Task: estimate the HSE06 with spin-orbit coupling result for α-AgSbS2 (space group C2/c).
Answer: computed band gap 2.0 eV
Experimentally, AgSbS2 (C2/c) has a band gap of 1.7 eV (miargyrite).

Task: estimate the HSE06 result for Al5C3N (space group P63/mmc).
Answer: computed least direct gap 3.08 eV, density 3.09 g/cm³ and energy above competing phases 45 meV/atom
In the lab, Al5C3N (P63mc) shows a density of 3.039 g/cm³ (X-ray density, X-ray diffraction).

Q: What does r2SCAN give for Zr3TaN2 (space group P4/nmm)?
A: The width of the hyperbolic range of photon energy is 0.00 eV, the chroma C* is 12, the lightness L* is 78, the redness a* is -3, the yellowness b* is 12 and the least plasma energy over polarisations is 2.63 eV.

Q: What does HSE06 give for SnVO4 (space group Cmmm)?
A: The computed least direct gap is 2.92 eV and the computed band gap with spin-orbit coupling is 2.75 eV.

Q: What does r²SCAN+rVV10 give for Cu2BeSiTe4 (space group I-4) (temperature: 300)?
A: The lattice thermal conductivity along c at 300 K by the Boltzmann equation in r2SCAN is 12.20 W/(m K).

Q: What does r2SCAN give for Ba2LaRuO6 (space group C2/m)?
A: The energy of formation is -2.7 eV per atom.

Task: estimate the r²SCAN+rVV10 result for K2DyCl5 (space group Pnma) (remark: 4f moments left out).
Answer: net moment 0.0 μB per atom

Q: What does the Boltzmann equation for a metal (on r²SCAN's electron-phonon coupling, with PBEsol's spin-orbit correction) give for LaIrGe3 (space group I4mm)?
A: The mean free path of electrons at 300 K in r2SCAN, with any correction for spin-orbit coupling is 8.6 nm, the phonon-limited resistivity at 300 K is 28.17 μΩ cm, the resistivity at 300 K of a square wire 8 nm wide in r2SCAN, with any correction for spin-orbit coupling is 39.3 μΩ cm, the Drude lifetime of the electrons at 300 K in r2SCAN, with any correction for spin-orbit coupling is 13.2 fs, the ratio of the highest to the lowest resistivity by direction in r2SCAN, with any correction for spin-orbit coupling is 1.42 and the phonon-limited resistivity at 300 K along the best direction in r2SCAN, with any correction for spin-orbit coupling is 22.64 μΩ cm.

Task: estimate the G0W0 from r²SCAN result for AuPb3 (space group I-42m).
Answer: lifetime of electrons at 2 eV by G0W0 10.4 fs, inelastic mean free path of electrons at 2 eV by G0W0 6.0 nm, inelastic mean free path of electrons at 5 eV by G0W0 0.79 nm, lifetime of holes at 2 eV by G0W0 7.3 fs and inelastic mean free path of holes at 2 eV by G0W0 3.0 nm

Task: estimate the AMSET without the carriers' screening of phonons (r²SCAN's bands fitted to HSE06's, with spin-orbit coupling) result for ZnSnF4 (space group P-1).
Answer: mobility of electrons at 900 K by AMSET 2 cm²/(V s), peak power factor with electrons at 900 K by AMSET 1.8 μW/(cm K²), Seebeck coefficient with 10¹⁹ electrons per cm³ at 900 K by AMSET -414 μV/K, peak figure of merit with electrons at 900 K for an assumed lattice 0.14, mobility of electrons at 900 K by AMSET along the second-best axis 1 cm²/(V s) and rate at which polar phonons scatter electrons in the pure crystal at 900 K 1210.0 per ps

Q: What does r2SCAN give for Pt3Ag4 (space group C2/m)?
A: The density is 14.82 g/cm³, the energy above competing phases is 30 meV/atom, the cohesive energy is 4.12 eV/atom and the states at Fermi level is 0.41 per eV per atom.

Task: estimate the r²SCAN+rVV10 result for Mg2ZnS3 (space group Cc).
Answer: volume 21 Å³ per atom

Q: What does r2SCAN give for BaIn2Te4 (space group Cccm)?
A: The lattice thermal conductivity in its best direction at 300 K by the Boltzmann equation in r2SCAN is 1.79 W/(m K).

Task: estimate the r²SCAN+U result for Cu5SnO4(BO3)2 (space group P21/c) (remark: without scattering by spins).
Answer: mean lattice thermal conductivity with one isotope of each element at 300 K by the Boltzmann equation in r2SCAN+U 4.01 W/(m K)

Task: estimate the r²SCAN+U result for NiTeO3 (space group Pnma).
Answer: volume 12 Å³ per atom

Q: What does the Bethe-Salpeter equation for an X-ray absorption spectrum (on r²SCAN's bands) give for ordered BeSnAs0.5P1.5 (space group C2)?
A: The cross-section at the first peak of the Be K edge by the Bethe-Salpeter equation is 4.90 Mb.

Q: What does r2SCAN give for Ca4Al6O12S (space group I-43m)?
A: The density is 2.47 g/cm³, the energy above competing phases is 11 meV/atom and the cohesive energy is 6.15 eV/atom.

Q: What does HSE06 give for BeP2N4 (space group R-3)?
A: The volume is 9 Å³ per atom.

Task: estimate the r2SCAN result for Sr4Pd5PtP6 (space group Immm).
Answer: computed band gap 0.0 eV

Q: What does r²SCAN+U+rVV10 give for Na2NiO2 (space group Cmc21)?
A: The computed band gap is 2.3 eV.

Q: What does the Boltzmann equation for a metal (on r²SCAN's electron-phonon coupling, with PBEsol's spin-orbit correction) give for YAuIn (space group P-62m)?
A: The mean free path of electrons at 300 K in r2SCAN, with any correction for spin-orbit coupling is 6.9 nm, the phonon-limited resistivity at 300 K in r2SCAN, with any correction for spin-orbit coupling is 41.14 μΩ cm, the resistivity at 300 K of a square wire 8 nm wide in r2SCAN, with any correction for spin-orbit coupling is 21.2 μΩ cm, the Drude lifetime of the electrons at 300 K is 11.1 fs, the ratio of the highest to the lowest resistivity by direction in r2SCAN, with any correction for spin-orbit coupling is 7.69 and the phonon-limited resistivity at 300 K along the best direction in r2SCAN, with any correction for spin-orbit coupling is 17.28 μΩ cm.

Q: What does AMSET without the carriers' screening of phonons (r²SCAN's bands fitted to HSE06's, with spin-orbit coupling) give for ScNbPd2Sn2 (space group R3m)?
A: The mobility of holes at 600 K by AMSET is 35 cm²/(V s), the peak power factor with holes at 600 K by AMSET is 51.7 μW/(cm K²), the Seebeck coefficient with 10¹⁹ holes per cm³ at 600 K by AMSET is 468 μV/K, the peak figure of merit with holes at 600 K for an assumed lattice is 1.32, the mobility of holes at 600 K by AMSET along the second-best axis is 51 cm²/(V s) and the rate at which polar phonons scatter holes in the pure crystal at 600 K is 35.2 per ps.

Task: estimate the strained cells' stresses (r²SCAN+rVV10) result for ordered In0.5Al0.5Sb (space group P-4m2).
Answer: longitudinal modulus, as AMSET was given it 87 GPa

Q: What does r2SCAN give for Y2O2Te (space group I4/mmm)?
A: The density is 5.84 g/cm³, the energy above competing phases is -108 meV/atom and the cohesive energy is 6.49 eV/atom.